{"formula": "Ni3Pt4In", "sg": "Pmma", "xc": "r2SCAN", "Ni–Pt nearest-neighbor distance [Å]": 2.64, "Pt–In nearest-neighbor distance [Å]": 2.72}
{"formula": "GdAg2Zn3", "sg": "P6/mmm", "xc": "r2SCAN", "closest Zn–Zn contact distance [Å]": 2.66, "Ag–Zn nearest-neighbor distance [Å]": 2.70, "Gd–Ag nearest-neighbor distance [Å]": 3.07}
{"formula": "La6Cu2C", "sg": "P2_1/c", "xc": "r2SCAN", "La–C nearest-neighbor distance [Å]": 2.58, "La–Cu nearest-neighbor distance [Å]": 2.96}
{"formula": "RbPaOBr4", "sg": "C2/m", "xc": "r²SCAN+rVV10", "Pa–O nearest-neighbor distance [Å]": 2.08, "Pa–Br nearest-neighbor distance [Å]": 2.76, "Rb–Br nearest-neighbor distance [Å]": 3.48}
{"formula": "Ti2Ni3Al", "sg": "P4/mmm", "xc": "r2SCAN", "Ni–Al nearest-neighbor distance [Å]": 2.52, "Ti–Ni nearest-neighbor distance [Å]": 2.56}
{"formula": "YScPd4Ga2", "sg": "P-6m2", "xc": "r2SCAN", "Pd–Ga nearest-neighbor distance [Å]": 2.59, "Sc–Pd nearest-neighbor distance [Å]": 2.85, "Y–Pd nearest-neighbor distance [Å]": 2.94}
{"formula": "Sc2Pt6B", "sg": "R-3m", "xc": "r2SCAN", "Pt–B nearest-neighbor distance [Å]": 2.11, "Sc–Pt nearest-neighbor distance [Å]": 2.84}
{"formula": "ZrNbW", "sg": "Imma", "xc": "r2SCAN", "closest W–W contact distance [Å]": 2.71, "Nb–W nearest-neighbor distance [Å]": 2.73, "Zr–Nb nearest-neighbor distance [Å]": 3.19}
{"formula": "TiNb3Al2C2", "sg": "P3m1", "xc": "r2SCAN", "Ti–C nearest-neighbor distance [Å]": 2.11, "Nb–C nearest-neighbor distance [Å]": 2.18, "Nb–Al nearest-neighbor distance [Å]": 2.87, "Ti–Al nearest-neighbor distance [Å]": 2.87}
{"formula": "Y6PtCu5", "sg": "Cmmm", "xc": "r2SCAN", "Y–Cu nearest-neighbor distance [Å]": 2.94, "Y–Pt nearest-neighbor distance [Å]": 2.99}
{"formula": "BaPt2As2", "sg": "I4/mmm", "xc": "r2SCAN", "Pt–As nearest-neighbor distance [Å]": 2.54, "Ba–Pt nearest-neighbor distance [Å]": 3.40}
{"formula": "FeRuRh2Ir4", "sg": "P4/mmm", "xc": "r2SCAN", "Fe–Ir nearest-neighbor distance [Å]": 2.68, "Ru–Ir nearest-neighbor distance [Å]": 2.68, "closest Rh–Rh contact distance [Å]": 2.69}
{"formula": "CaYAgGe", "sg": "F-43m", "xc": "r2SCAN", "Ca–Ag nearest-neighbor distance [Å]": 3.12, "Ca–Ge nearest-neighbor distance [Å]": 3.12, "Y–Ag nearest-neighbor distance [Å]": 3.12}
{"formula": "Cs2Li2TiS4", "sg": "P4_2/mcm", "xc": "r²SCAN+rVV10", "Ti–S nearest-neighbor distance [Å]": 2.26, "Li–S nearest-neighbor distance [Å]": 2.47, "Cs–S nearest-neighbor distance [Å]": 3.63}
{"formula": "Ti2BiSb3", "sg": "Fmm2", "xc": "r2SCAN", "closest Ti–Ti contact distance [Å]": 2.92, "closest Sb–Sb contact distance [Å]": 2.93, "Bi–Sb nearest-neighbor distance [Å]": 2.94}
{"formula": "Yb5Ni4Ge10", "sg": "P4/mbm", "xc": "r2SCAN", "Ni–Ge nearest-neighbor distance [Å]": 2.34, "Yb–Ge nearest-neighbor distance [Å]": 2.87}